Calculated properties

When the Mo(PhMe)2/purge/H2O/purge recipe for thermal ALD of Mo on Mo(110) (doses: 10 Pa for 2 s then 100 Pa for 10 s, with 5 s purges) is calculated with a mean-field microkinetic model on optB88-vdW//rev-vdW-DF2 (worse than guessing on published processes) (remark: this model missed its lab check; the model has no sink for the precursor's carbon, so any that stays limits growth; saturation is unsure, as dense layers rebuild the surface; self-limited growth, with solid Mo2C favoured), the net GPC (Mo, 400 °C) is 0.61 atoms/nm².
When thermal atomic layer deposition of Mo5Si3 from Mo(C6H6)2 followed by SiH2I2 on the Si-terminated Mo5Si3(110) surface (doses: 10 Pa for 2 s then 100 Pa for 10 s, with 5 s purges) is calculated with a mean-field microkinetic model on optB88-vdW//rev-vdW-DF2 (worse than guessing on published processes) (remark: this model missed its lab check; the model has no sink for the precursor's carbon, so any that stays limits growth; some by-products' volatility is assumed; no growth of Mo5Si3, with solid SiC favoured; that may be false, as this functional puts deposition too far uphill), the net GPC (Mo, 400 °C) is 0.00 atoms/nm² and the net GPC (Si, 400 °C) is 0.00 atoms/nm².
When MoF5/SiCl4/H2 thermal ALD of MoSi2 on Mo/Si-terminated tetragonal MoSi2(110) (doses: 10 Pa for 2 s then 100 Pa for 10 s then 100 Pa for 10 s, with 5 s purges) is calculated with a mean-field microkinetic model on optB88-vdW//rev-vdW-DF2 (worse than guessing on published processes) (remark: this model missed its lab check; growth from the precursor alone may be false; no growth of MoSi2; that may be false, as this functional puts deposition too far uphill), the net GPC (Mo, 100 °C) is 0.00 atoms/nm² and the net GPC (Si, 100 °C) is 0.00 atoms/nm².